Calculated properties

compound  case  theory  remark  result
CO/CoSi<sub>2</sub>(111) adlayer system with Si termination  1.12 nm² surface supercell  rev-vdW-DF2  -  work function at a coverage of 0.9 per nm² 5.25 eV; layer-averaged Bader charge of the adsorbates at a surface density of 0.9 nm⁻² -0.30 e; work function at a coverage of 3.6 per nm² 5.38 eV; layer-averaged Bader charge of the adsorbates at a surface density of 3.6 nm⁻² -0.29 e; work function at a coverage of 5.4 per nm² 5.45 eV; layer-averaged Bader charge of the adsorbates at a surface density of 5.4 nm⁻² -0.28 e
CF3CHO adsorbed on Ir(211)  -  rev-vdW-DF2  -  nearest-neighbour O_ads–Ir_surf distance 1.96 Å; nearest-neighbour C_ads–Ir_surf distance 2.10 Å; O–C bond length in the adsorbate 1.39 Å; C–H bond length in the adsorbate 1.11 Å; C–C bond distance in the adsorbate 1.53 Å; max. C-F bond length (adsorbate) 1.36 Å
chlorinated α-Al2O3(0001), with 5.1 terminal Cl and 5.1 bridging OH per nm²  etch step *AlCl + *OH + HCl(g) → *AlCl-Cl + H2O(g) (HCl turning OH into H2O), 1.37 nm² cell  HSE06-D3(BJ)//r²SCAN+rVV10  not checked against measurements  initial-state adsorption energy E<sub>ads</sub> (negative values indicate binding) -0.21 eV; ΔE<sub>r</sub> from isolated reactants to desorbed products 0.98 eV
gas-phase reaction Bi(tBu)Cl2 → BiCl2 + tBu  -  a collision-limit estimate on ωB97M(2)//PBE0-D3(BJ)  not checked against measurements  log10 of the upper limit to the high-pressure-limit rate constant (s⁻¹) at 200 °C -1.9; log10 of the upper limit to the high-pressure-limit rate constant (s⁻¹) at 300 °C 1.9; log10 of the upper limit to the high-pressure-limit rate constant (s⁻¹) at 400 °C 4.5
2H-aluminum nitride  pair made of an Al vacancy and a Si substitutional on Al, ground-state structure at each charge state q  HSE06 hybrid DFT  not checked against measurements  defect level E(-1/-2) − E<sub>v</sub>, hydrostatic strain with ΔV/V₀ = -1.5% 2.484 eV; defect level E(-1/-2) − E<sub>v</sub>, hydrostatic strain with ΔV/V₀ = +1.5% 2.452 eV; (-1/-2) charge transition level above the VBM at -2% biaxial strain in the (001) plane 2.777 eV; (-1/-2) charge transition level above the VBM at +2% biaxial strain in the (001) plane 2.155 eV; thermodynamic transition level (-1/-2) relative to the valence band maximum, uniaxial stress along [100] giving -1% strain, energetically preferred orientation 2.544 eV; thermodynamic transition level (-1/-2) relative to the valence band maximum, uniaxial stress along [100] giving +1% strain, energetically preferred orientation 2.409 eV
hydroxylated m-ZrO<sub>2</sub>(-111) with 4.5 bridging OH/nm²  reaction Ru(tmm)(CO)3 → Ru(tmm)(CO)2* + CO (Ru(tmm)(CO)3 = tricarbonyl(trimethylenemethane)ruthenium) at a full inhibitor layer of acetic acid (bound by AcOH + OH* → C2H3O2* + H2O; 4.5 per nm²), 10 Pa gas pressure, 1.33 nm² cell  transition-state theory on ωB97M-V//r²SCAN+rVV10  not checked against measurements; from a constrained structure, not a true saddle; with estimated vibrations  log k (base 10, k in s⁻¹) for the surface reaction from the adsorbed state at 250 °C -19.8
interface between SiO<sub>2</sub> and Si(001) in model 3  Si dangling bond (backed by three Si, a centre of the Pb family) with B in place of the Si near the interface, at a depth of 0.9 Å in the Si from interface 1  r2SCAN meta-GGA  one site in one model; shallow levels aren't counted  q for all E<sub>F</sub> within the Si band gap 0.00 e
InGaZnO<sub>4</sub> in the R3m structure with 11.1% W occupancy of the In positions (dopant density 1.4×10²¹ cm⁻³)  crystal with separate Ga and Zn layers, neutral dopants in a periodic supercell, undoped r2SCAN lattice parameters, C<sub>s</sub> site symmetry, without SOC  TASK on r²SCAN geometries  not checked against measurements; dopant states pin the Fermi level, so the carrier count is an estimate  energy shift upon doping of the lowest majority-spin level of the split conduction band minimum -0.064 eV; spectral weight of the lowest level arising from conduction-band-edge splitting in the majority-spin channel 72 %; doping-induced conduction band edge shift ΔE<sub>c</sub> for the second split level from the bottom (majority spin) 0.317 eV; spectral weight of the second-lowest level into which the conduction band edge splits (majority spin) 26 %